{"formula": "InP", "case": "point defect Cr_In, total magnetic moment 3 μB for q = 0 and 4 μB for q = -1", "xc": "HSE06", "mass-weighted lattice relaxation ΔQ between the 0 and -1 charge states [amu^½ Å]": 2.59, "max. atomic displacement, 0/-1 [Å]": 0.14}
{"formula": "sinoite (Si₂N₂O)", "case": "point defect Cr_Si, total magnetic moment 3 μB for q = -3 and 4 μB for q = -4", "xc": "DD-r2SCAN", "remark": "one charge is never the lowest (negative U); the same atoms are lower as another defect; the spin is unsure; an unsure charge correction", "mass-weighted lattice relaxation ΔQ between the -3 and -4 charge states [amu^½ Å]": 1.56, "max. atomic displacement, -3/-4 [Å]": 0.13}